[r²SCAN] NbN [Fm-3m], in uniaxial strain normal to (100), lateral lattice held (remark: in r2SCAN the structure is unstable, or nearly so, even before it's strained): interatomic distance of the most elongated Nb-N neighbor pair at 0% strain in tension = 2.206 Å, interatomic distance of the most elongated Nb-N neighbor pair at 1.2% strain in tension = 2.232 Å, interatomic distance of the most elongated Nb-N neighbor pair at 3% strain in tension = 2.272 Å, interatomic distance of the most elongated Nb-N neighbor pair at 6% strain in tension = 2.338 Å, interatomic distance of the most elongated Nb-N neighbor pair at 9% strain in tension = 2.404 Å, interatomic distance of the most elongated Nb-N neighbor pair at 12% strain in tension = 2.470 Å